Simulation summary

1. Rb5SmO4 (Pmmn): r²SCAN+rVV10 electron band mass 0.47 m0
2. Ni2Pt9Zn intermetallic (P4/mmm, #123): r2SCAN meta-GGA Zn-site Vzz 0.05 ×10²¹ V/m², ηQ(Zn) 0.00, abs(CQ) for Zn 0.143 MHz, highest nuclear quadrupole resonance frequency of zinc 0.043 MHz
3. ZrCu4Zn4 intermetallic (I4/mmm, #139): r2SCAN meta-GGA ratio of absorption cross-section to particle volume for a small sphere suspended in water at wavelengths of 400 to 700 nm 15 μm²/μm³, ratio of absorption cross-section to particle volume for a small sphere suspended in water at wavelengths of 700 to 1350 nm 4.0 μm²/μm³
4. ZrIr2Zn intermetallic (Fm-3m, #225): r2SCAN meta-GGA ħω_p 2.12 eV, RMS Fermi velocity 6.19 ×10⁵ m/s, product of resistivity and mean free path 72.5 ×10⁻¹⁶ Ω m²
5. NiSi(BO3)2 (R-3, #148): r²SCAN+U C15 -2.9 GPa
6. MgPt2Ag intermetallic (P4/mmm, #123): r2SCAN meta-GGA interband imaginary permittivity ε″ at 0.5 eV 32, interband imaginary permittivity ε″ at 0.75 eV 33, interband imaginary permittivity ε″ at 1 eV 27, interband imaginary permittivity ε″ at 1.25 eV 23, interband imaginary permittivity ε″ at 1.5 eV 16, interband imaginary permittivity ε″ at 2 eV 15
7. BaSn2Bi intermetallic (Cm, #8): r²SCAN+rVV10 (remark: metallic, and in good metals electrons carry most of the heat) Pugh's ductility index (B/G) 2.14, vl 2.71 km s⁻¹, shear wave velocity 1.46 km s⁻¹, average sound speed v_avg 1.63 km s⁻¹, ΘD 152 K, κL,min 0.31 W/m·K
8. K4AuI3 (potassium gold iodide) (Cmmm, #65): r²SCAN+rVV10 shifted to the HSE06 gap threshold energy for direct absorption of 1 per micrometer 3.70 eV, calculated excess of the optical onset over the energy gap 0.01 eV, threshold energy for direct absorption of 10 per micrometer 3.98 eV, linear absorption coefficient (direct transitions, 589 nm) 0.00 per μm, η_max of an ideal 0.5 μm thick solar cell (direct transitions only) 0.5 %